1. F-43m BN(110) on P31c Si3N4(10-10): r2SCAN+rVV10 with HSE06 band edges VBM of BN relative to Si₃N₄ -0.38 eV, CBM of BN relative to Si₃N₄ -0.73 eV